Computed values

spinel mercury chromium sulfide, +1.5% uniaxial deformation along [001], cell otherwise fixed by CHGNet 0.3.0 (machine-learned potential) => strain energy Es 1.252 meV per atom, longitudinal stress in uniaxial tension (+) or compression (−) 1.388 GPa
CuBiOTe (P4/nmm, tetragonal), (001)-plane biaxial strain: +1% by MACE-MPA-0 (machine-learned potential) => strain energy Es 1.344 meV per atom, mean in-plane stress σ∥ (positive = tensile) 1.044 GPa
Ba₂SnTiO₆ (P4/mmm, tetragonal), uniaxial [100] strain of -0.5% by DFT-PBEsol => strain energy Es 0.298 meV per atom, longitudinal stress in uniaxial tension (+) or compression (−) -1.252 GPa
AgCuGa₂Se₄ (I4̄, tetragonal), (001)-plane biaxial strain: -2% by SevenNet-l3i5 (machine-learned potential) => strain energy Es 3.425 meV per atom, mean in-plane stress σ∥ (positive = tensile) -1.147 GPa
Sr₂Pt₂Cd (Immm, orthorhombic), [100], [010] shear strain component = +4.5% by PET-OMAD-S (machine-learned potential) => strain energy Es 5.679 meV per atom, shear stress 1.704 GPa
SnC (P63mc), +1.5% uniaxial strain along [1-100] by PET-OMat-S (machine-learned potential) => strain energy Es 2.548 meV per atom, longitudinal stress in uniaxial tension (+) or compression (−) 3.318 GPa
Ru2PtNiGe4 (Pm), +0.8% biaxial strain in the (001) plane by MACE-MPA-0+D3(BJ) (machine-learned potential) => strain energy Es 1.427 meV per atom, mean in-plane stress σ∥ (positive = tensile) 1.909 GPa
WSnO4 (Pnna), +2.4% biaxial strain in the (010) plane by DFT-r2SCAN => strain energy Es 6.436 meV per atom, mean in-plane stress σ∥ (positive = tensile) 3.220 GPa
chalcopyrite copper indium diselenide, uniaxial [001] strain of -1% by DFT-PBE => strain energy Es 0.278 meV per atom, longitudinal stress in uniaxial tension (+) or compression (−) -0.349 GPa
Ba₂ZrTiO₆ (P4/mmm, tetragonal), -3% uniaxial deformation along [110], cell otherwise fixed by PET-OMAD-S (machine-learned potential) => strain energy Es 12.77 meV per atom, longitudinal stress in uniaxial tension (+) or compression (−) -10.62 GPa
BaSrHfTiO₆ (Pmmm, orthorhombic), biaxially strained by +1% in the (001) plane, cell otherwise fixed by PET-MAD-S 1.6+D3(BJ) (machine-learned potential) => strain energy Es 3.281 meV per atom, mean in-plane stress σ∥ (positive = tensile) 3.908 GPa
LiGaS2 (P-3m1), +1.5% biaxial strain in the (0001) plane by PET-OMAD-S+D3(BJ) (machine-learned potential) => strain energy Es 4.002 meV per atom, mean in-plane stress σ∥ (positive = tensile) 2.663 GPa
In₂SbBi (R3m, rhombohedral), (0001)-plane biaxial strain: +0.8% by PBE+D3(BJ) => strain energy Es 1.088 meV per atom, mean in-plane stress σ∥ (positive = tensile) 0.574 GPa
FePtNi₆ (P4/mmm, tetragonal), (110)-plane biaxial strain: -0.5% by SevenNet-l3i5 (machine-learned potential) => strain energy Es 0.651 meV per atom, mean in-plane stress σ∥ (positive = tensile) -1.827 GPa
Mo3TlTe3 (P63/m), -1.5% uniaxial strain along [11-20] by PET-OMat-S (machine-learned potential) => strain energy Es 0.551 meV per atom, longitudinal stress in uniaxial tension (+) or compression (−) -0.459 GPa
Hf₃ZrC₄ (Cmmm, orthorhombic), +3% uniaxial deformation along [100], cell otherwise fixed by PET-MAD-S 1.6 (machine-learned potential) => strain energy Es 14.57 meV per atom, longitudinal stress in uniaxial tension (+) or compression (−) 11.98 GPa
Ta2W2Se5Te3 (P3m1), +4.5% biaxial strain in the (0001) plane by rev-vdW-DF2 => strain energy Es 48.26 meV per atom, mean in-plane stress σ∥ (positive = tensile) 7.024 GPa
Ti₅Nb₂NiSi₈ (Pm, monoclinic), biaxially strained by +2% in the (001) plane, cell otherwise fixed by PET-OMat-S (machine-learned potential) => strain energy Es 12.57 meV per atom, mean in-plane stress σ∥ (positive = tensile) 6.256 GPa
In₇P₆As (R3m, rhombohedral), biaxially strained by +1.6% in the (0001) plane, cell otherwise fixed by GFN1-xTB (tight binding) => strain energy Es 6.182 meV per atom, mean in-plane stress σ∥ (positive = tensile) 2.236 GPa
MgCuP (Pnma, orthorhombic), (100)-plane biaxial strain: +2% by DFT-PBEsol => strain energy Es 7.512 meV per atom, mean in-plane stress σ∥ (positive = tensile) 4.199 GPa
CoNiO₂ (P2/m, monoclinic), (010)-plane biaxial strain: -1% by rigid-ion Morse (force field) (remark: doubtful) => strain energy Es 2.111 meV per atom, mean in-plane stress σ∥ (positive = tensile) -3.666 GPa
WSeTe (P6₃mc, hexagonal), biaxially strained by -2.25% in the (0001) plane, cell otherwise fixed by optB88-vdW => strain energy Es 14.54 meV per atom, mean in-plane stress σ∥ (positive = tensile) -4.558 GPa
orthorhombic zinc monoantimonide (Pbca, orthorhombic), uniaxial [100] strain of +1% by DFT-r2SCAN => strain energy Es 0.611 meV per atom, longitudinal stress in uniaxial tension (+) or compression (−) 0.790 GPa
GeSi₅ (C2/m, monoclinic), (100)-plane biaxial strain: +3.6% by PET-OMat-S (machine-learned potential) => strain energy Es 26.23 meV per atom, mean in-plane stress σ∥ (positive = tensile) 5.417 GPa